First-principles data

hexagonal Ba2PtNiSb2 (P-6m2, No. 187); PBEsol; S-wave velocity of the polycrystalline material 1.789 km s⁻¹; elastic-constant Debye temperature T_D 196.4 K
tetragonal Sr2Ca2Sb2S (I4/mmm, No. 139); PET-OMAD-S (machine-learned potential); polycrystalline shear modulus in the Voigt-Reuss-Hill approximation 25.58 GPa; VRH Young's modulus 63.14 GPa; single-crystal elastic constant C11 94.86 GPa; single-crystal elastic constant C12 11.26 GPa; single-crystal elastic constant C13 13.85 GPa; single-crystal elastic constant C33 88.54 GPa
Ir3Fe3Cu2 (Cmmm); r2SCAN; DOS near E_F (about ±0.2 eV) 0.650 states/eV per atom; spin polarization near E_F -12.76 %; highest spin magnetic moment among all atomic sites 3.215 μ_B
orthorhombic NiPt (Amm2, No. 38), under uniaxial strain of +1% in the [001] direction; r2SCAN; optical reflectance for 589 nm light 67.83 %; index of refraction n for 589 nm light 2.572; extinction coefficient κ (λ = 589 nm) 4.384; index of refraction n for 193 nm light 1.293; extinction coefficient κ (λ = 193 nm) 1.615
rhombohedral ScCuSe2 (R-3m, No. 166); GLLB-SC; computed electronic band gap 2.29 eV
TaPtS2Se2 (P2/m); optB88-vdW; DOS near E_F (about ±0.2 eV) 0.518 states/eV per atom
orthorhombic LaYAl2O6 (Pmma, No. 51), Pmma-ordered, unlike-pair fraction 33%; MACE-MPA-0 (machine-learned potential); atomic volume 10.8 Å^3/atom
orthorhombic ordered Mg0.4Cd0.4Zn0.2Se (Imm2, No. 44); r2SCAN; m_e* 0.16 mₑ
monoclinic Ge2H12B2N2 (P2_1/c, No. 14), at 4 GPa; r2SCAN+rVV10; directional harmonic mean hole mass ⟨1/m_h*⟩⁻¹ 1.366 mₑ
monoclinic Ba5BiAsO2 (Cm, No. 8); HSE06; computed smallest valence-to-conduction band gap at the same k-point 1.702 eV
rhombohedral tin sesquiselenide (Sn2Se3) (R-3m, No. 166), cell parameters taken from Sn2Te3; rVV10; average nearest-neighbor distance 2.900 Å; mean first-shell distance at the Se site 2.976 Å
monoclinic C20H28F2O4 (P2_1/c, No. 14); r2SCAN+D3(BJ) (remark: without LO-TO splitting); highest-frequency Γ mode without LO–TO splitting 3207 1/cm
tetragonal carbon ditelluride (CTe2) (P4_2/mnm, No. 136); evGW0@r2SCAN; computed smallest valence-to-conduction band gap at the same k-point 2.515 eV
cubic Ti3GeO (Pm-3m, No. 221), cell parameters taken from Ti3PbO; r2SCAN; single-crystal elastic constant C44 51.36 GPa; highest spin magnetic moment among all atomic sites 0.873 μ_B; Poisson's ratio (Voigt–Reuss–Hill average) 0.202; v_L (polycrystal) 5.581 km s⁻¹; S-wave velocity of the polycrystalline material 3.412 km s⁻¹; elastic-constant Debye temperature T_D 450.8 K
tetragonal Sc5PSe4 (I4/m, No. 87); HSE06; computed electronic band gap 0.00 eV
monoclinic PbRuO3 (P2_1/m, No. 11), at 6 GPa; r2SCAN+D3(BJ); directional harmonic mean hole mass ⟨1/m_h*⟩⁻¹ 0.460 mₑ
triclinic C12H14N4O6Zn (P-1, No. 2); rVV10 (remark: without LO-TO splitting); highest-frequency Γ mode without LO–TO splitting 3271 1/cm
trigonal MgZn2Se3 (P-3m1, No. 164); MACE-MPA-0 (machine-learned potential); bulk modulus B 68 GPa
orthorhombic ordered Sn0.75Ge0.25O2 (Immm, No. 71), (001) in-plane biaxial strain of -0.8%; HSE06; lattice parameter along the a axis 6.174 Å; length of lattice vector b 6.554 Å; c 6.642 Å; density ρ 6.880 g/cc; average nearest-neighbor distance 1.948 Å; d_min(O–first shell) 1.902 Å
low-temperature monoclinic BaBiO3 (P21/c), +3.6% shear strain between [010] and [100]; HSE06 (remark: doubtful: the step to a band edge, which was taken from another method's bands, may not hold here); computed electronic band gap 0.55 eV
tetragonal PuIr2Si2 (P4/nmm, No. 129), +2.25% axial strain along [110] at fixed cross-section; PBEsol (remark: not the ground state); average nearest-neighbor distance 2.546 Å; d_min(Si–first shell) 2.384 Å; first-shell Si bond distance (max.) 2.431 Å
Sr3Fe3Si2NbO14 (P321), spins 120° order; PBEsol; net magnetization 0.00 μ_B/atom
orthorhombic SiZr2N (Immm, No. 71); PBEsol; heat of formation -0.69 eV/atom
rhombohedral BaAgCu2 (R-3m, No. 166); r2SCAN; density ρ 6.588 g/cc; average nearest-neighbor distance 2.720 Å; lattice parameter along the a axis 4.458 Å; c 16.35 Å; mean distance between the copper site and the 6 closest atoms 2.635 Å
C7H5NO5 (P-1); vdW-DF-cx; computed electronic band gap 2.47 eV
tetragonal ZrNb2N (P4/nmm, No. 129); PBEsol; lattice parameter along the a axis 3.277 Å; c 11.17 Å; density ρ 8.059 g/cc; average nearest-neighbor distance 2.302 Å
tetragonal WNi5Al4 (P4/mmm, No. 123); PBEsol; atomic volume 11.9 Å^3/atom
cubic VGa4 (Im-3m, No. 229); r2SCAN; net magnetization 0.17 μ_B/atom
Pb2SnZnS4 (P4/mmm); r2SCAN (remark: doubtful); m_e* 0.42 mₑ
tetragonal La2NiSnO6 (P4/mmm, No. 123); LAK; highest spin magnetic moment among all atomic sites 1.703 μ_B
hexagonal titanium ditelluride (TiTe2) (P6_3mc, No. 186); r2SCAN+rVV10; heat of formation -0.83 eV/atom [lab value: TiTe2 (P-3m1): formation enthalpy = -50.9 kcal/mol]
Zr3GeP (Cm), Cm order with 50% unlike pairs; PET-OMAD-S (machine-learned potential); bulk modulus B 122 GPa